{"formula": "cubic Ag8S3O", "sg": "F-43m", "xc": "r²SCAN0+D4", "remark": "doubtful: it includes the strain energy of another functional's geometry", "energy of mixing from Ag2O and Ag2S in the Pn-3m structure [meV/atom]": 30.77}
{"formula": "cubic Ag8SO3", "sg": "F-43m", "xc": "SevenNet-l3i5 (machine-learned potential)", "remark": "doubtful: the cell and its end members may not have kept one structure", "energy of mixing from Ag2O and Ag2S in the Pn-3m structure [meV/atom]": 54.88}